compound; space group; functional; E(VB) − E(VB−1) [eV]
C12H7N2O7Pr; Cc; r2SCAN+rVV10; 0.00
monoclinic Sr2B5O10H; No. 14; DFT (r2SCAN); 0.00
tetragonal MgSO4; No. 141; DFT (r2SCAN); 0.10
trigonal LaSrCsBr6; No. 163; r2SCAN+rVV10; 0.00